1. Ba2(SO4)2·H2O (P21, No. 4): DFT (r2SCAN) theoretical bandgap 6.6 eV
2. W4B7N7S8 (P-6, No. 174): hybrid DFT (HSE06) theoretical bandgap 1.5 eV